Computed values

| Crystal | System | Method | Remark | Result |
|---|---|---|---|---|
| solution-phase equilibrium [Hg(CH3N5)(OH)(H2O)2]⁺ ⇄ [Hg(CH2N5)(OH)(H2O)] + H⁺ + H2O (solvent: water) | ligand, in any protonation state: 5-aminotetrazolate | PBE0-D3(BJ)/SMD//B3LYP-D4 with no outer waters and a literature proton hydration energy | the same calculation in ωB97M-V/SMD missed its lab check; the method's mean absolute error on like measurements is 4.1 log units | pKa at 25 °C 1.3 |
| aqueous-phase deprotonation [Ce(HO2)(H2O)7]³⁺ → [Ce(O2)(H2O)7]²⁺ + H⁺ | ligand, in any protonation state: peroxide | r2SCAN-D4/SMD//B3LYP-D4 with no outer waters and a literature proton hydration energy | the same calculation in ωB97M-V/SMD missed its lab check; the method's mean absolute error on like measurements is 4.0 log units | pKa at 25 °C -7.1 |
| aqueous equilibrium [Fe(C4H4O6)(H2O)3] + 2 H2O ⇌ [Fe(C4H4O6)(OH)(H2O)4]⁻ + H⁺ | ligand, in any protonation state: L-tartrate | r2SCAN-D4/SMD//B3LYP-D4 with 12 explicit outer waters | the same calculation in ωB97M-V/SMD missed its lab check; the method's mean absolute error on like measurements is 2.6 log units | pKa at 25 °C 7.4 |
| the aqueous equilibrium [Au(HSO4)(H2O)3]²⁺ ⇌ [Au(HSO4)(OH)(H2O)2]⁺ + H⁺ | ligand, in any protonation state: sulfate | r2SCAN-D4/SMD//B3LYP-D4 with no outer waters and a literature proton hydration energy | the same calculation in ωB97M-V/SMD missed its lab check; the method's mean absolute error on like measurements is 4.0 log units | pKa at 25 °C -17.5 |
| formation of neutral [Pt(CH2N5)(OH)(H2O)2] and H⁺ from the [Pt(CH3N5)(OH)(H2O)2]⁺ cation in water | ligand, in any protonation state: 5-aminotetrazolate | PBE0-D3(BJ)/SMD//B3LYP-D4 with no outer waters and a literature proton hydration energy | the same calculation in ωB97M-V/SMD missed its lab check; the method's mean absolute error on like measurements is 4.1 log units | pKa at 25 °C 4.7 |
| solution-phase equilibrium [Fe(C3H3O4)(H2O)5]⁺ ⇄ [Fe(C3H2O4)(H2O)4] + H⁺ + H2O (solvent: water) | ligand, in any protonation state: malonate | ωB97M-V/SMD//B3LYP-D4 with no outer waters and a literature proton hydration energy | this method missed its lab check; the method's mean absolute error on like measurements is 4.1 log units | pKa at 25 °C 0.0; standard Gibbs energy of reaction at 25 °C -0.1 kJ/mol |
| loss of H⁺ from [La(NO3)(H2O)7]²⁺ to form [La(NO3)(OH)(H2O)6]⁺ in aqueous solution | ligand, in any protonation state: nitrate | PBE0-D3(BJ)/SMD//B3LYP-D4 with no outer waters and a literature proton hydration energy | the same calculation in ωB97M-V/SMD missed its lab check; the method's mean absolute error on like measurements is 4.1 log units | pKa at 25 °C 12.9 |
| H⁺ release in aqueous medium ([Sb(H3SiO4)(OH)2] + H2O ⇄ [Sb(H2SiO4)(OH)2(H2O)]⁻ + H⁺) | ligand, in any protonation state: silicate | ωB97M-V/C-PCM//B3LYP-D4 with no outer waters and a literature proton hydration energy | the same calculation in ωB97M-V/SMD missed its lab check | pKa at 25 °C 12.1 |
| aqueous equilibrium [TeO2(OH)(H2O)]⁻ ⇌ [TeO3]²⁻ + H2O + H⁺ | - | PBE0-D3(BJ)/SMD//B3LYP-D4 with 12 explicit outer waters | the same calculation in ωB97M-V/SMD missed its lab check; the method's mean absolute error on like measurements is 2.2 log units | pKa at 25 °C 8.7 |
| H⁺ release in aqueous medium ([Ca(C2H6O7P2)(H2O)5] + H2O ⇄ [Ca(C2H5O7P2)(H2O)6]⁻ + H⁺) | ligand, in any protonation state: 1-hydroxyethane-1,1-diphosphonate | ωB97M-V/C-PCM//B3LYP-D4 with no outer waters and a literature proton hydration energy | the same calculation in ωB97M-V/SMD missed its lab check | pKa at 25 °C 10.7 |
| acid ionization of [Zr(C3H2O4)2(H2O)4] to [Zr(C3H2O4)2(OH)(H2O)2]⁻ and H⁺ with loss of H2O in aqueous solution | ligand, in any protonation state: malonate | ωB97M-V/SMD//B3LYP-D4 with 12 explicit outer waters | this method missed its lab check; the method's mean absolute error on like measurements is 1.6 log units | pKa at 25 °C 2.5; standard Gibbs energy of reaction at 25 °C 14.4 kJ/mol |
| formation of neutral [Sr(C2H4NO2)(OH)(H2O)6] and H⁺ from the [Sr(C2H4NO2)(H2O)7]⁺ cation in water | ligand, in any protonation state: glycinate | ωB97M-V/SMD//B3LYP-D4 with no outer waters and a literature proton hydration energy | this method missed its lab check; the method's mean absolute error on like measurements is 4.1 log units | pKa at 25 °C 16.8; standard Gibbs energy of reaction at 25 °C 95.7 kJ/mol |